Calculated properties

Experimentally, CaSO4 (anhydrite, Cmcm) has a static permittivity of 6.3 (electromagnetic well-logging value). We ran r2SCAN on CaSO4 (#180) and found that its static dielectric constant is 6.0.